Compound & Symmetry & Case & Theory & Remark & Result \\
\hline
Ru & P63/mmc & interstitial C at the I1 stacking fault on (0001) & r2SCAN & - & Bader charge of C at the lowest-energy site in the fault -0.90 e; d_min(C–X) at the minimum-energy site in the fault, X = any neighbouring atom 1.976 Å; carbon Bader net charge away from the fault (bulk-like site) -0.90 e; nearest-neighbor distance of C far from the fault 1.998 Å; relaxation volume at a bulk-like site far from the fault plane 8.0 Å^3 \\
non-crystalline HfO2 carrying 6.7 fluorine atoms per nm² of surface & - & C atom (bonded to H and 2 C; one of 3 alike) of intact adsorbed pyridine, adsorbed at an areal density of 0.84/nm² & r2SCAN on r2SCAN+rVV10 geometries & one small patch, and a learned potential made the glass; the surface is metastable, as it has a lower form & Bader effective charge of carbon in the ground state -0.02 e; q_Bader(C) with the core hole (hole charge included) -1.26 e; change in adsorbate Bader electron population from the ground state to the core-hole state (overestimates electron transfer) 0.12; spread of initial-state C 1s binding-energy shifts over like sites (maximum minus minimum) 0.35 eV \\
(101) face of alpha-cristobalite SiO2 carrying 4.9 hydroxyls per square nanometre as single silanols & - & C atom (in C6H19AlHfN3O2; bonded to 3 H and N; one of 6 alike) of the adsorbed product of the step Al-O-H* + Hf(NMe2)4 → Al-O-Hf(NMe2)3* + HNMe2 (earlier: AlMe3 monomer binds at O-H and loses Me as CH4, then H2O replaces the grafted group's Me with OH, releasing CH4 (twice)), adsorbed at an areal density of 0.61/nm² & r2SCAN on r2SCAN+rVV10 geometries & the product may have lower forms & Bader effective charge of carbon in the ground state 0.45 e; q_Bader(C) with the core hole (hole charge included) -0.72 e; change in adsorbate Bader electron population from the ground state to the core-hole state (overestimates electron transfer) 0.06; spread of initial-state C 1s binding-energy shifts over like sites (maximum minus minimum) 0.54 eV \\
clean Mo(110) surface & - & C atom (in C3H9Si; bonded to 3 H and Si, and to Mo of the surface; one of 2 alike) of reacted SiMe3Cl (split into C3H9Si (on Mo) and Cl (on Mo)), adsorbed at an areal density of 0.89/nm² & r2SCAN on r2SCAN+rVV10 geometries & other products may be lower & Bader effective charge of carbon in the ground state -0.76 e; q_Bader(C) with the core hole (hole charge included) -1.40 e; change in adsorbate Bader electron population from the ground state to the core-hole state (overestimates electron transfer) 0.59 \\
amorphous Si2N2O with 1.7 NH2, 3.4 OH and 3.4 NH per nm² & - & C atom (in C2H4O; bonded to 3 H and C) of reacted MeCHO (turned into C2H6NO (with NH2 from the slab, on Si)), adsorbed at an areal density of 0.85/nm² & r2SCAN on r2SCAN+rVV10 geometries & one small patch, and a learned potential made the glass; the surface is metastable, as it has a lower form; other products may be lower & Bader effective charge of carbon in the ground state -0.01 e; q_Bader(C) with the core hole (hole charge included) -1.09 e; change in adsorbate Bader electron population from the ground state to the core-hole state (overestimates electron transfer) 0.21 \\
OsAl & Pm-3m & C_i diffusion, highest saddle point along the three-dimensional migration path, C adjacent to 2 Os and 2 Al & r2SCAN & - & Bader charge on C -1.36 e; C Bader volume 10.0 Å^3 \\
4H-silicon carbide & P6_3mc & H–C defect pair (H_i–C_i), 4H polytype, charge +1, on the C site with 4 Si at 1.88 to 1.90 Å, atom: C with 1 C at 1.34 Å and 2 Si at 1.81 to 1.84 Å, bonded to the defect's own C & r2SCAN & - & ground-state partial charge on carbon from Bader analysis -1.31 e \\
β-Si3N4(0001) with 6.0 NH2 and 6.0 NH per nm² & - & C atom (bonded to 3 F and C; C-F 1.34 to 1.35 Å, C-C 1.53 Å) of intact adsorbed hexafluoroacetylacetone (enol), coverage 0.67 per nm² & r2SCAN on r2SCAN+rVV10 geometries & at best metastable, as a reacted form is lower; less sure, as electrons probably drifted into a level that the hole pulls down & q_Bader(C) with the core hole (hole charge included) 0.86 e; change in adsorbate Bader electron population from the ground state to the core-hole state (overestimates electron transfer) 0.12 \\